Computed values

When an As vacancy–F complex in the interface region of Al2O3 on the As-terminated (001) surface of GaAs (0.7 Å deep in GaAs, interface 1, top As-terminated GaAs(001)/Al2O3 interface) is calculated with HSE06 (remark: one site in one model; a metastable level; its depth differs with its charge; this method missed its lab check), the E(+2/+1) − E_V, with E_V of GaAs is 0.58 eV.
We ran HSE06 on near-interface As vacancy in HfO2/GaAs(110) (interface 1 (HfO2 on the upper (110) face of GaAs), 7.1 Å into GaAs, bonded to 4 Ga) (remark: one site in one model; a metastable level; the defect moves or rebonds away from this site; this method missed its lab check) and found that its E(-2/-3) − E_V, with E_V of GaAs is 0.71 eV, its (-2/-3) charge transition level below the CBM of GaAs is 0.54 eV, its defect level (-2/-3) above E_V of a-HfO2 is 4.11 eV and its depth of the (-2/-3) defect level below the conduction band edge of amorphous HfO2 is 1.44 eV.
When V_As near the Al0.25Ga0.75As/GaAs(001) interface, with the Al0.25Ga0.75As pseudomorphic (7.8 Å deep in Al0.25Ga0.75As from interface 2, site coordinated by 1 Al and 3 Ga) is calculated with TASK (remark: one site in one model; a metastable level in HSE06; not converged with the cell's size; the same calculation in HSE06 missed its lab check), the E(-1/-2) − E_V, with E_V of GaAs is 1.05 eV and the E(-2/-3) − E_V, with E_V of GaAs is 1.06 eV.